formula & space group & case & functional & remark & net spin moment (charge +8) [μB] \\
\hline
monoclinic HfO2 & P21/c & S on O's site next to interstitial N & HSE & S_O–N_i(+8) may not be converged; S_O–N_i can rearrange into a lower defect; a level of S_O–N_i may be missing & 1 \\